Formula; Symmetry; System; Theory; net spin moment [μB per atom]
MnS2; P63mc; sheet, 2 layers; MS1; 1.00
NbIr; -; thin (101)-oriented layer, thickness ≈ 9 Å, V substituted for the outermost Nb; PBEsol+SOC; 0.24